DFT results

With DFT (PBEsol), we obtain for Hf2MoSi6 (C222) a lowest zone-center optical phonon frequency (negative if imaginary) of 97.98 cm-1, a total EPC strength λ of 0.244 and an electronic MFP λ_e (T = 300 K) of 13.89 nm.
Calculations on In2GaN2As (No. 156) with HSE06 hybrid DFT yield an atomic volume of 17.7 Å3/atom.
Calculations on As2OSeS (No. 1) with HSE06+D3(BJ) (remark: without LO-TO splitting) yield a highest-frequency Γ mode without LO–TO splitting of 757 cm-1.
With SevenNet-0 (machine-learned potential), we obtain for Co2Ni3Ru3 (No. 71) a polycrystalline shear modulus in the Voigt-Reuss-Hill approximation of 52.22 GPa, an aggregate Young's modulus Y (VRH) of 146.4 GPa, a highest Gamma-point phonon wavenumber of the calculated cell of 237.0 cm-1, a ΔH_mix relative to CoNi3 (P4/mmm) and CoRu3 (P4/mmm) of 1.782 meV atom⁻¹, a Poisson's ratio (Voigt–Reuss–Hill average) of 0.402 and a longitudinal sound velocity v_l (polycrystalline) of 5.540 km s⁻¹.
With DFT-LDA, we obtain for Be5Zr (No. 191) a formation energy from the elements of -0.25 eV per atom.
With CHGNet 0.3.0 (machine-learned potential), we obtain for K2NiF4-type Ba2SnO4 (remark: without LO-TO splitting) a highest-frequency Γ mode without LO–TO splitting of 512 cm-1.
Calculations on TaTi2N3 (No. 157) with DFT (PBEsol) yield an atomic volume of 12.2 Å3/atom.
With DFT (PBEsol), we obtain for cubic spinel Ge3N4 a relative energy E_rel (reference: P63/m structure) of 58.25 meV atom⁻¹.
With vdW-DF2, we obtain for Rh2ZnAl (P4/mmm) a lowest zone-center optical phonon frequency (negative if imaginary) of 125.2 cm-1.
Calculations on chalcopyrite CdSiP2 (+1% isotropic strain within the (100) plane) with r2SCAN meta-GGA (remark: without LO-TO splitting) yield a highest-frequency Γ mode without LO–TO splitting of 471 cm-1.
With MS-PBEl, we obtain for Cr4IrRh3 (I4/mmm) an atomic volume of 12.6 Å3/atom.
With r2SCAN meta-GGA, we obtain for Ge2Si3 (No. 194) a DOS within ~0.2 eV of E_F of 0.333 states/eV per atom.
With DFT-LDA, we obtain for Ba4SSe3 (No. 123) a lowest zone-center optical phonon frequency (negative if imaginary) of 38.93 cm-1.
Calculations on BaTiN2 (No. 129) with HSE06 hybrid DFT yield a calculated smallest direct gap of 2.014 eV, a polycrystalline shear modulus in the Voigt-Reuss-Hill approximation of 51.39 GPa, an aggregate Young's modulus Y (VRH) of 133.5 GPa, a C11 of 196.2 GPa, a C12 of 140.9 GPa and a C13 of 62.94 GPa.
With DFT (PBEsol), we obtain for Mg2CoZn2In (No. 12) a DOS within ~0.2 eV of E_F of 0.474 states/eV per atom, a polycrystalline shear modulus in the Voigt-Reuss-Hill approximation of 49.82 GPa, an aggregate Young's modulus Y (VRH) of 125.3 GPa, a Poisson's ratio (Voigt–Reuss–Hill average) of 0.258, a longitudinal sound velocity v_l (polycrystalline) of 5.059 km s⁻¹ and a polycrystalline transverse sound velocity of 2.891 km s⁻¹.
Calculations on Te2Se (Cmcm) with rev-vdW-DF2 (remark: doubtful) yield a relative energy E_rel (reference: R3m structure) of 47.96 meV atom⁻¹.